Simulation summary

r2SCAN meta-GGA run on CaPd3Ge2 in P6_3/mmc, neutral vacancy on the Pd sublattice (V_Pd) (7-fold site), 36-atom host supercell, chemical potentials taken from the elemental phases finished: formation energy = 1.23 eV
r2SCAN+rVV10 run on Au3SnP7 in P21/m, Al substituting for Sn, 1 in 4 finished: substitution energy = -0.95 eV
r2SCAN meta-GGA run on CaNi3Ag2 in Cmmm finished: lattice constant a = 5.076 Å, lattice constant b = 8.802 Å, lattice constant c = 4.296 Å, density = 7.474 g/cm³, mean distance to the nearest neighbour = 2.625 Å, mean distance from Ag to its 6 nearest neighbours = 2.600 Å
DFT (PBEsol) run on AgAl5Se8 in P-42m finished: elastic Debye temperature = 239.5 K
r2SCAN meta-GGA run on LiSrZnF6(11-20) in P312, 10.3 Å thick finished: mean distance to the nearest neighbour = 1.944 Å, distance between the film's outermost nuclei = 9.758 Å, shortest distance between two atoms = 1.825 Å
r2SCAN meta-GGA run on Pb4SeTe3 in P-1, In atom occupying a Pb lattice site (In_Pb) (next to 1 Se and 5 Te), on 1 of 16 sublattice sites finished: lattice constant a = 4.537 Å, lattice constant b = 7.872 Å, lattice constant c = 7.871 Å, mean distance from the doped site to its 6 nearest neighbours = 3.149 Å, change in volume per atom = -0.863 %
HSE12s run on YInI6, neutral Y-on-In antisite defect (Y_In) in a sheet, cell size N_atoms = 32 finished: calculated widest gap near the Fermi level = 2.850 eV, calculated gap between filled and empty levels = 2.850 eV
r2SCAN meta-GGA run on Ba4TeI4(110) in C2/m, 9.2 Å thick finished: calculated smallest direct gap = 0.168 eV